Compound  Space group  System  Functional  Result
orthorhombic SrZnGa2Sn  Imm2  neutral Sn self-interstitial (Sn_i), periodic cell with 25 atoms  optB88-vdW  density of states within about 0.4 eV of the Fermi level 0.320 states/eV per atom
ScMnRuSi2  I-4m2  neutral Mn-on-Sc antisite, 25-atom cell  r2SCAN+rVV10  density of states within about 0.4 eV of the Fermi level 0.381 states/eV per atom; spin polarisation near the Fermi level 14.58 %; net spin moment of the cell 18.24 μB; largest spin moment on one atom 4.258 μB
trigonal RuAl6Si2  P31m  neutral missing Si atom (v_Si), periodic cell with 27 atoms  OFR2  density of states within about 0.4 eV of the Fermi level 0.373 states/eV per atom
trigonal NbS  P3m1  Al atom occupying a Nb lattice site (Al_Nb), site fraction 1/18  DFT-PBEsol  density of states within about 0.4 eV of the Fermi level 0.596 states/eV per atom